m-ZrO2, point defect Pt_i, at the lowest point of the migration energy curve by GGA-PBEsol (remark: a rival form or path lies close; not checked against measurements) → lowest principal value of the elastic dipole (positive if it expands the crystal) (charge +2, Fermi level at the valence band top) 6.6 eV, middle principal value of the elastic dipole (positive if it expands the crystal) (charge +2, Fermi level at the valence band top) 15.1 eV, highest principal value of the elastic dipole (positive if it expands the crystal) (charge +2, Fermi level at the valence band top) 17.0 eV
wurtzite GaN [P63mc], Sc on Ga's site next to a vacancy of N, in its lowest form at each charge by r2SCAN meta-GGA (remark: not checked against measurements) → lowest principal value of the elastic dipole (positive if it expands the crystal) (charge +1, Fermi level at the valence band top) -1.2 eV, middle principal value of the elastic dipole (positive if it expands the crystal) (charge +1, Fermi level at the valence band top) 4.1 eV, highest principal value of the elastic dipole (positive if it expands the crystal) (charge +1, Fermi level at the valence band top) 8.1 eV
4H-SiC [P63mc], Mg on Si's site next to Si on C's site, in its lowest form at each charge by HSE06 hybrid DFT (remark: not checked against measurements) → lowest principal value of the elastic dipole (positive if it expands the crystal) (charge +3, Fermi level at the valence band top) 6.4 eV, middle principal value of the elastic dipole (positive if it expands the crystal) (charge +3, Fermi level at the valence band top) 10.8 eV, highest principal value of the elastic dipole (positive if it expands the crystal) (charge +3, Fermi level at the valence band top) 28.3 eV
bixbyite In2O3 [Ia-3], Ge on In's site next to N on O's site, in its lowest form at each charge by DD-r2SCAN (remark: not checked against measurements) → lowest principal value of the elastic dipole (positive if it expands the crystal) (charge 0) -11.5 eV, middle principal value of the elastic dipole (positive if it expands the crystal) (charge 0) -11.2 eV, highest principal value of the elastic dipole (positive if it expands the crystal) (charge 0) -8.0 eV